Q: What does r²SCAN give for orthorhombic bismuth oxysulphide in Pnnm (+1% biaxial strain in the (100) plane)?
A: The energy relative to the unstrained structure is 1.458 meV atom⁻¹ and the mean biaxial stress (tension positive) is 1.461 GPa.

Q: What does MEAM (force field) give for Fe3CoNi8 in Cmmm (+1% biaxial strain in the (001) plane)?
A: The energy relative to the unstrained structure is 2.058 meV atom⁻¹ and the mean biaxial stress (tension positive) is 2.892 GPa.

Q: What does r²SCAN give for tetragonal Y5Cu4Ga in P4/mmm (+1.2% uniaxial strain along [001]) (remark: doubtful)?
A: The energy relative to the unstrained structure is 1.054 meV atom⁻¹.

Task: estimate the PET-OMat-S (machine-learned potential) result for IrCu2Ni in I4/mmm (-2.4% biaxial strain in the (100) plane).
Answer: energy relative to the unstrained structure 7.506 meV atom⁻¹ and mean biaxial stress (tension positive) -4.418 GPa

Q: What does GGA-PBEsol give for GaAl3P2As2 in Amm2 (-1.6% biaxial strain in the (010) plane)?
A: The energy relative to the unstrained structure is 5.629 meV atom⁻¹ and the mean biaxial stress (tension positive) is -2.640 GPa.

Q: What does PET-OMat-S (machine-learned potential) give for monoclinic CsAgS3 in C2/c (+2% biaxial strain in the (001) plane)?
A: The energy relative to the unstrained structure is 1.131 meV atom⁻¹ and the mean biaxial stress (tension positive) is 0.293 GPa.

Task: estimate the MACE-MPA-0 (machine-learned potential) result for orthorhombic Ba2Lu2O5 in Ima2 (+1.5% biaxial strain in the (100) plane).
Answer: energy relative to the unstrained structure 3.365 meV atom⁻¹ and mean biaxial stress (tension positive) 1.951 GPa

Q: What does MACE-MPA-0 (machine-learned potential) give for Na2ScInCl6 in R3 (+1.5% uniaxial strain along [1-100])?
A: The energy relative to the unstrained structure is 0.289 meV atom⁻¹ and the uniaxial normal stress (compression negative) is 0.218 GPa.

Task: estimate the MACE-MPA-0 (machine-learned potential) result for tetragonal LuCoGa5 in P4/mmm (+0.8% uniaxial strain along [110]).
Answer: energy relative to the unstrained structure 0.391 meV atom⁻¹ and uniaxial normal stress (compression negative) 0.927 GPa

Q: What does PET-OMat-S (machine-learned potential) give for monoclinic TaMo2W3Al2 in C2 (-0.5% biaxial strain in the (001) plane)?
A: The energy relative to the unstrained structure is 1.175 meV atom⁻¹ and the mean biaxial stress (tension positive) is -2.327 GPa.

Q: What does PET-MAD-S 1.6 (machine-learned potential) give for monoclinic RaN2 in C2/c (+1.5% biaxial strain in the (010) plane)?
A: The energy relative to the unstrained structure is 1.423 meV atom⁻¹ and the mean biaxial stress (tension positive) is 0.763 GPa.

Q: What does GGA-PBEsol give for monoclinic CaGa4O7 in C2/c (+2.4% uniaxial strain along [100])?
A: The energy relative to the unstrained structure is 2.066 meV atom⁻¹ and the uniaxial normal stress (compression negative) is 2.196 GPa.

Task: estimate the MACE-MPA-0 (machine-learned potential) result for rhombohedral Ni2CoGaO6 in R3 (+2% biaxial strain in the (0001) plane).
Answer: energy relative to the unstrained structure 6.994 meV atom⁻¹ and mean biaxial stress (tension positive) 5.653 GPa

Task: estimate the vdW-DF2 result for trigonal B6PBi3Sb2 in P3m1 (+1.6% uniaxial strain along [1-100]).
Answer: energy relative to the unstrained structure 2.089 meV atom⁻¹ and uniaxial normal stress (compression negative) 2.149 GPa

Q: What does GGA-PBEsol give for tetragonal Li2CdSiTe4 in I-42m (-0.75% uniaxial strain along [001])?
A: The energy relative to the unstrained structure is 0.110 meV atom⁻¹ and the uniaxial normal stress (compression negative) is -0.155 GPa.

Q: What does PET-OMat-S (machine-learned potential) give for orthorhombic ZrV2C in Cmcm (-1.2% biaxial strain in the (010) plane)?
A: The energy relative to the unstrained structure is 4.266 meV atom⁻¹ and the mean biaxial stress (tension positive) is -4.414 GPa.